Simulation summary

Compound; Symmetry; experiment; Theory; Result
Ni4ScNd; F-43m, #216; -; r2SCAN; "theoretical density 8.02 g/cm³; formation energy with respect to competing phases 33 meV/atom; Fermi-level density of states 0.34 per eV per atom"
HgAgLiI4; P222, #16; -; r2SCAN; "theoretical density 5.17 g/cm³; cohesive energy 2.06 eV/atom"
PtPd2H2; Imm2, #44; -; r2SCAN; "theoretical density 12.96 g/cm³; formation energy with respect to competing phases 26 meV/atom; cohesive energy 3.77 eV/atom; Fermi-level density of states 0.239 per eV per atom"
ilmenite nickel titanate; -; density = 5 g/cm³ (hexagonal, 298 K); r²SCAN+U; "theoretical density 5.07 g/cm³; formation energy with respect to competing phases -7 meV/atom"
potassium azide; C2/m, #12; KN3 (I4/mcm): density = 2.04 g/cm³ (293 K); r²SCAN+rVV10; "theoretical density 2.12 g/cm³; formation energy with respect to competing phases 24 meV/atom; cohesive energy 4.05 eV/atom"
alpha-manganese tetrafluoride; -; -; r²SCAN+U; "theoretical density 3.61 g/cm³; formation energy with respect to competing phases -104 meV/atom"
Ca6As; R-3m, #166; -; r2SCAN; "theoretical density 1.80 g/cm³; formation energy with respect to competing phases 99 meV/atom; cohesive energy 2.60 eV/atom; Fermi-level density of states 0.38 per eV per atom"
Th3Ru; C2/m; -; r2SCAN; "theoretical density 11.81 g/cm³; formation energy with respect to competing phases 61 meV/atom; cohesive energy 6.32 eV/atom; Fermi-level density of states 1.06 per eV per atom"
perovskite strontium chromite; -; -; r²SCAN+U; "theoretical density 5.60 g/cm³; formation energy with respect to competing phases 46 meV/atom; Fermi-level density of states 0.57 per eV per atom"
BiSBr; Pnma; density = 6.83 g/cm³ (298 K, X-ray); r²SCAN+D4; "theoretical density 6.02 g/cm³; formation energy with respect to competing phases 11 meV/atom"
cesium magnesium bromide; Pm-3m, #221; -; r2SCAN; "theoretical density 4.21 g/cm³; formation energy with respect to competing phases 38 meV/atom; cohesive energy 3.14 eV/atom"
Na2ZnCl4; Pnma; -; r²SCAN+rVV10; "theoretical density 2.48 g/cm³; formation energy with respect to competing phases -12 meV/atom; cohesive energy 3.16 eV/atom"